Simulation summary

KOsOBr4 [C2/m], sheet, 1 layer by r2SCAN+rVV10 => work function 6.60 eV
La2 Sb1 Te3 [P4/nmm], P$_{\mathrm{Te}}$ (site 1 of 3), dopant: P, 4.17% by r2SCAN+D4 => near-Fermi-level density of states (DOS, window half-width ≈ 0.4 eV) 0.187 states/eV per atom
Pd2InGa [P4/mmm], (110) surface, 4.3 Å film by r2SCAN meta-GGA => work function 4.60 eV
Co12 Mo1 Nb2 Ta1 [I4mm], Mo$_{\mathrm{Co}}^{×}$ (site 3 of 4), simulation box of 32 atoms by HSE06 hybrid DFT => near-Fermi-level density of states (DOS, window half-width ≈ 0.4 eV) 0.463 states/eV per atom
Al3 Ru8 Ti5 [P2/m], Va$_{\mathrm{Ti}}^{×}$ (next to 8 Ru), simulation box of 32 atoms by r2SCAN meta-GGA => average outward displacement of the defect's nearest neighbors -0.009 Å, largest displacement of a host atom 0.079 Å
La1 N2 O1 Ta1 [Fmm2], C$_{\mathrm{N}}$ (4-fold site), on 1 of 12 sublattice sites by SOGGA (remark: doubtful: it includes the strain energy of another functional's geometry) => energy of substitution 3.87 eV
Au1 I2 Rb3 [I4/mmm], H$_{\mathrm{i}}^{×}$, simulation box of 30 atoms by SCAN0 => theoretical largest energy gap near the Fermi level 2.805 eV, theoretical energy separation between the highest filled and lowest empty states 2.805 eV, net magnetic moment of the simulation cell (spin only) 1 μ_B, max. atomic spin moment m$_{s}$ 0.225 μ_B
Ge1 Mn1 O3 [C2/c], (001) facet, 10.3 Å thin film by MACE-MPA-0 (machine-learned potential) (remark: not the ground state) => surface energy γ 0.92 J/m²
Bi4 O11 Ta2 [P$\bar{1}$], Cd$_{\mathrm{Bi}}$ (site 3 of 4), on 1 of 8 sublattice sites by optB88-vdW (remark: doubtful: it includes the strain energy of another functional's geometry) => energy of substitution 0.82 eV
F3 Nb2 O2 [C2/c], (001) facet, 5.4 Å thin film by SOGGA (remark: doubtful: it includes the strain energy of another functional's geometry) => surface energy γ 1.11 J/m²
Ni2AuIn2 [P4/mbm] by r2SCAN meta-GGA => formation energy -0.13 eV/atom
Fr2AgInCl6 [Fm-3m] by r2SCANh => theoretical largest energy gap near the Fermi level 2.452 eV, theoretical energy separation between the highest filled and lowest empty states 2.452 eV
Ca3 N8 Ta3 W1 [R$\bar{3}$m], Cl$_{\mathrm{N}}$ (6-fold site), on 1 of 16 sublattice sites by BEEF-vdW (remark: doubtful: the average over energy may be far from the value at the Fermi level itself, and can even change the other way) => near-Fermi-level density of states (DOS, window half-width ≈ 0.4 eV) 0.388 states/eV per atom
Bi1 Sb1 Sn1 Zn1, (11$\bar{2}$0) thin film, roughly 9 angstroms thick, using the ordered phase's crystallographic axes by DFT-LDA => theoretical bandgap 0.00 eV
C4 Mo2 Nb1 Ti1 [C2/m], (010) facet, 4.6 Å thin film by DFT (PBEsol) => near-Fermi-level density of states (DOS, window half-width ≈ 0.2 eV) 0.537 states/eV per atom
Br6 Cs2 Fe1 Na1 [I4/mmm], Rb$_{\mathrm{Cs}}$, on 1 of 6 sublattice sites by HSE06 hybrid DFT (remark: not the ground state; doubtful: it includes the strain energy of another functional's geometry) => energy of substitution 0.21 eV
Al3 As8 Ga2 In3 [P222], As$_{\mathrm{Al}}^{×}$ (site 2 of 2), 32-atom cell, chemical potentials of the pure elements by HSE06 hybrid DFT (remark: doubtful: it includes the strain energy of another functional's geometry) => E$_{f}$ 2.77 eV
Al1 Cl4 Cu1 [I$\bar{4}$], Zn$_{\mathrm{Al}}$, on 1 of 5 sublattice sites by DFT (PBEsol) => length of lattice vector a 5.625 Å, c-axis lattice parameter 9.563 Å, average distance from the dopant site to its 4 nearest neighbors 2.261 Å, per-atom volume change ΔV/V$_{0}$ 2.312 %
Pt5 Rh3 [C2], Rh$_{\mathrm{Pt}}^{×}$ (next to 4 Pt and 8 Rh), simulation box of 32 atoms by DFT (PBEsol) => near-Fermi-level density of states (DOS, window half-width ≈ 0.4 eV) 1.559 states/eV per atom
B4 Ni1 Zr1 [Cmmm] by PET-OMat-S (machine-learned potential) => bulk modulus 234 GPa
Ti2SiN [P63/mmc], neutral Ti vacancy, 32-atom cell, from the pure elements by PET-MAD-S 1.6 (machine-learned potential) => E$_{f}$ 3.01 eV
Fe5 Mn2 [P$\bar{1}$] by r2SCAN meta-GGA => net spin moment 2.95 μB per atom
Ag1 Cs2 F6 Lu1 [Fm$\bar{3}$m], (110) facet, 9.7 Å thin film by HSE06 hybrid DFT => theoretical E$_{g}$^dir 4.393 eV
Pd8Si2P [P-1], neutral C interstitial, 33-atom cell by r2SCAN-L => near-Fermi-level density of states (DOS, window half-width ≈ 0.4 eV) 0.321 states/eV per atom
MgGeP2 [I-42d], Ni substituting for Ge, 1 in 8 by DFT-LDA => net magnetic moment of the simulation cell (spin only) 0.027 μ_B, max. atomic spin moment m$_{s}$ 0.008 μ_B
Sn1 Ti1 Zr1 [I4/mmm], (100) facet, 5.9 Å thin film by HSE06 hybrid DFT (remark: doubtful: it includes the strain energy of another functional's geometry) => surface energy γ 1.90 J/m²
Pd2Au7 [P-31m], Ni substituting for Au (next to 6 Au and 6 Pd), 1 in 21 by HSE06 hybrid DFT => energy of substitution 0.91 eV
Nb3V2CN4 [P3m1], neutral N vacancy (site 2 of 4), 40-atom cell by v2-sregTM => near-Fermi-level density of states (DOS, window half-width ≈ 0.4 eV) 0.415 states/eV per atom
Nb5Cr4Fe [P4/mmm], (110) surface, 6.5 Å film by HSE06 hybrid DFT => work function 4.51 eV
KAuSe [Cmcm], (010) surface, 8.1 Å film by HSEsol => theoretical E$_{g}$^dir 2.929 eV
In2 O9 Y4 [Cm] by DFT (PBEsol) => formation energy -2.95 eV/atom
Au4 Si1 [C222$_{1}$], (100) facet, 11.7 Å thin film by r2SCAN meta-GGA => surface energy γ 1.08 J/m²